[r²SCAN] Hg3SnH4 in P-1: real permittivity ε′ at 633 nm = -9.8, imaginary part of the relative permittivity at 633 nm = 5.7
[r²SCAN+rVV10] Rb2U3SnS8 in R3m: conduction-band effective mass parallel to the ab plane = 2.2 m₀